CaF2 (space group Fm-3m), interstitial Ag by DD-RSH-CAM (remark: a lower state may be missing; less sure for a partly filled d or f shell; the carriers may be the host's own; a charge may not be stable; the host's gap may be too wide; this method missed its lab check) => (+2/+1) thermodynamic transition level above the valence band edge 4.19 eV, (+2/+1) thermodynamic transition level below the conduction band edge 9.15 eV
amorphous 3:1:1 indium-gallium-zinc oxide, In atom (bonded to 6 O; to 5 O without the defect; 3.15 Å from the defect) at interstitial H (charge -1; as a hydroxyl; nearest metals Zn at 2.3 Å, In at 2.4 Å, In at 2.5 Å, In at 3.0 Å and In at 3.2 Å) by r²SCAN (remark: such values missed their lab check, which had only other elements; a learned potential made the glass; it may ionize in a larger cell; metals trap two of the electrons, and in HSE06 such forms are almost never as stable as charge +1; the sign means little, as η is near 1) => indium-115 quadrupolar coupling C_Q 313 MHz, quadrupole asymmetry parameter η 0.90